{"formula": "orthorhombic La3PSe6", "sg": "Cmc2_1", "xc": "r2SCAN+rVV10 and r2SCAN", "hole Fröhlich coupling constant": 1.85, "polaron binding energy Ep (holes) [meV]": 45, "m* (hole polaron) [m₀]": 1.5, "averaged LO-phonon energy ELO [meV]": 24}